[DFT (PBEsol)] Ti-Co-Pt-Ga compound TiCoPtGa (I-4m2), (100) face, d_slab = 7.7 Å: surface energy = 2.35 J/m²
[DFT (PBEsol)] Ir-Al compound IrAl2 (Cmcm), (001) face, d_slab = 12.4 Å: density of states within about 0.2 eV of the Fermi level = 0.331 states/eV per atom
[r2SCAN-L] Mg-Ag-Sn compound MgAgSn (F-43m): calculated band gap = 0.00 eV
[DFT (PBEsol)] titanium niobium germanide (Ti4NbGe3) (I4/mcm), (101) face, d_slab = 11.3 Å: work function = 3.87 eV
[MACE-MPA-0 (machine-learned potential)] Mn2Fe2Ni3 (I4mm): shear modulus (Hill average) = 89.76 GPa, Young's modulus (Hill average) = 219.2 GPa, elastic constant C11 = 263.1 GPa, elastic constant C12 = 25.70 GPa, elastic constant C13 = 92.17 GPa, elastic constant C33 = 237.5 GPa
[r2SCAN+D3(BJ)] titanium chloride (TiCl2) (Cm) (remark: doubtful): mean electron effective mass = 1.22 electron masses
[r2SCAN meta-GGA] TlMnSbI6 (P312): largest spin moment on one atom = 4.634 μB
[rVV10] vanadium molybdenum niobium sulfide (VMoNbS6) (Cm): calculated band gap = 0.00 eV
[SevenNet-l3i5 (machine-learned potential)] Ru2Co2NiAl5 (R-3m), (11-20) surface, 8.2 Å film: surface energy = 1.84 J/m²
[HSE06 hybrid DFT] Ir3Sn7 (Im-3m), Fe substituting for Ir, 1 in 12: density of states within about 0.4 eV of the Fermi level = 0.180 states/eV per atom
[r2SCAN meta-GGA] Ca-Mg-Y compound CaMg8Y3 (P3m1), neutral missing Y atom (next to 12 Mg and 4 Y), 36-atom host supercell: mean outward shift of the defect site's first shell of neighbours = 0.015 Å, largest shift of a host atom = 0.089 Å
[MACE-MPA-0+D3(BJ) (machine-learned potential)] Ba-Mg-Bi compound Ba2MgBi2 (Cmc21): volume = 38.9 Å³ per atom
[DFT (PBEsol)] Sr-Rh-Ga compound Sr2RhGa (R3m), (11-20) face, d_slab = 4.3 Å (remark: doubtful): density of states within about 0.2 eV of the Fermi level = 0.677 states/eV per atom
[r2SCAN+D3(BJ)] lithium barium copper phosphide (LiBa2CuP2) (P-6m2): volume = 23.9 Å³ per atom
[r2SCAN+rVV10] L21 Co2FeAl, Al-site Ge, site fraction 1/8: substitution energy = 0.39 eV
[r2SCAN meta-GGA] KHBr2 (I4/mcm), (100) face, d_slab = 14.5 Å: surface energy = 0.13 J/m²
[MS0] Y-In-Al compound Y5InAl4 (P4/mmm): density of states within about 0.4 eV of the Fermi level = 0.401 states/eV per atom
[HSE06 hybrid DFT] Sc-Zr-Au compound ScZr2Au6 (C2/m), neutral Zr on the Au site (next to 5 Au, 1 Sc and 4 Zr), 27-atom host supercell: density of states within about 0.4 eV of the Fermi level = 0.412 states/eV per atom
[evGW0@r2SCAN] Na2MnSiSe4 (P-4), neutral Mn vacancy (site 2 of 2), 32-atom cell: calculated widest gap near the Fermi level = 2.067 eV
[DFT-LDA] Rh-Ni-Cu compound RhNi5Cu6 (P2/m), Ni-site Fe (next to 8 Cu and 4 Ni), site fraction 1/10: density of states within about 0.4 eV of the Fermi level = 1.273 states/eV per atom, spin polarisation near the Fermi level = -23.67 %, net spin moment of the cell = 6.011 μB, largest spin moment on one atom = 2.920 μB
[HSE06 hybrid DFT] Mn-Ir-Pt compound MnIrPt2 (P4/mmm), neutral Mn on the Pt site, 32-atom supercell, referenced to the pure elements (remark: doubtful: it includes the strain energy of another functional's geometry): formation energy = -0.31 eV
[r2SCAN meta-GGA] calcium tin selenide (CaSn4Se6), slab cut parallel to the (100) plane, thickness ≈ 9 Å, indices referred to the ordered cell, Te substituted for the outermost Se: work function = 4.95 eV
[PET-OMat-S (machine-learned potential)] Co-Ru-Ni-Cu compound CoRuNi4Cu6 (Cm): formation energy = 0.09 eV per atom
[r2SCAN meta-GGA] V4AuSiB2 (Amm2): volume = 12.3 Å³ per atom
[r2SCAN+SOC] In2S2Se, neutral Se vacancy in a sheet, 35-atom cell: work function = 5.25 eV
[HSE06 hybrid DFT] InMnVF6 (P312), neutral F vacancy, 27-atom cell: calculated gap between filled and empty levels = 0.125 eV, net spin moment of the cell = 22 μB, largest spin moment on one atom = 4.441 μB
[HISS] Ta4WC5, (100) film, about 14 Å thick ({211} on the underlying cubic axes), with Hf for the outermost Ta: work function = 3.68 eV
[rigid-ion Morse (force field)] Al2Si2O7 (P21/c), (010) face, d_slab = 14.0 Å: surface energy = 1.67 J/m²
[DFT (PBEsol)] Ti5In2Bi (I4/mmm): density of states within about 0.2 eV of the Fermi level = 0.898 states/eV per atom, shear modulus (Hill average) = 58.46 GPa, Young's modulus (Hill average) = 149.8 GPa, elastic constant C11 = 158.1 GPa, elastic constant C12 = 100.5 GPa, elastic constant C13 = 88.42 GPa
[DD-RSH-CAM] magnesium cadmium zinc oxide (Mg3Cd2Zn2O7) (Cm): calculated widest gap near the Fermi level = 3.758 eV, calculated gap between filled and empty levels = 3.758 eV
[BEEF-vdW] Gd-Pd-Cd-Sn compound Gd3Pd3CdSn2 (Amm2): largest spin moment on one atom = 6.786 μB
[DFT (PBEsol)] YPt3P (I4mm): bulk modulus = 191 GPa